* La2IrO4 [I4/mmm]: r²SCAN (remark: the magnetic order is undecided) magnetic moment 0.14 μ_B/atom
* rhombohedral Tl2Hf7N6 [R-3m]: r²SCAN magnetic moment 0.00 μ_B/atom
* orthorhombic AlZr3Si2Te3 [Pmmn]: r2SCAN+rVV10 magnetic moment 0.00 μ_B/atom
* trigonal HgGeTe [P3m1]: r2SCAN+rVV10 magnetic moment 0.00 μ_B/atom
* rhombohedral ordered NaBa1.5Sr1.5CaB3N6 [R-3m]: HSE06 magnetic moment 0.00 μ_B/atom
* AlGeTe [P-3m1]: r2SCAN+rVV10 magnetic moment 0.00 μ_B/atom
* cubic Ca3Mg3Te2O12 [Ia-3d]: r²SCAN magnetic moment 0.00 μ_B/atom
* orthorhombic CuHgSI [Pna21]: r2SCAN+rVV10 magnetic moment 0.00 μ_B/atom